Calculated properties

Hf4Te5S [C2/m] by PET-MAD-S 1.6 (machine-learned potential) -> lowest optical phonon at the zone centre (negative if imaginary) 46.21 cm⁻¹
intermetallic W₄Ir₃RhCo₂ [#5] by MACE-MPA-0 (machine-learned potential) -> lowest optical phonon at the zone centre (negative if imaginary) 70.17 cm⁻¹
Co₃Zn₂Ge (cobalt zinc germanide) [#164] by PET-OMat-S (machine-learned potential) -> lowest optical phonon at the zone centre (negative if imaginary) 141.0 cm⁻¹
ordered SnHgSe₀.₅Te₁.₅ [#12] by PET-MAD-S 1.6 (machine-learned potential) -> lowest optical phonon at the zone centre (negative if imaginary) -41.15 cm⁻¹
KUF6 [R-3] by HSE06 (remark: doubtful) -> lowest optical phonon at the zone centre (negative if imaginary) 47.72 cm⁻¹
Zr2Ta2Ge3 [C2/m] by PET-OMAD-S (machine-learned potential) -> lowest optical phonon at the zone centre (negative if imaginary) 76.38 cm⁻¹
Ca₂CdSeO₆ [#225] by SevenNet-0 (machine-learned potential) -> lowest optical phonon at the zone centre (negative if imaginary) -219.7 cm⁻¹
RbVN₂ (rubidium vanadium nitride) [#227] by LDA -> lowest optical phonon at the zone centre (negative if imaginary) -142.1 cm⁻¹